Within DFT-LDA, ordered Hf0.25Zr0.75S2 (space group C2/m) is found to have a calculated energy gap of 0.00 eV.

A nanosheet of HfS2 (hafnium disulfide) was studied in DFT-LDA, where its average in-plane Young's modulus Y2D equals 83.64 N/m.

In2GaP3 (space group Imm2) was studied in GGA-PBE (remark: without LO-TO splitting), where its highest phonon wavenumber at q = 0 (without LO–TO splitting) equals 346 1/cm.

Hf3ZrO8 (space group P-4m2) (at 6 GPa) was studied in HSE06@PBE, where its calculated min. direct gap equals 6.463 eV.